formula; case; method; remark; result
Mn substitution for Si at the Σ11 (113)[1-10] symmetric tilt GB in fluorite NiSi₂; solute concentration at the boundary of 1 atom/0.72 nm²; DFT (r2SCAN); not checked against measurements; segregation energy from a substitutional site in bulk NiSi2 (negative if bound) (most stable site) -0.43 eV
P substituting for Ni at the coincidence interface of Si-terminated NiSi₂(111) with N-terminated TiN(111); solute at an Ni site, 2.3 Å from the interface plane, 0.88 nm² of interface per solute atom, matching 7:12 surface unit cells, rotated 10.9°, TiN at -2.8% and -2.8% strain; DFT (r2SCAN); "not checked against measurements; an idealized interface, with no sites tried inside the TiN"; segregation energy from a substitutional site in bulk NiSi2 (negative if bound) -1.80 eV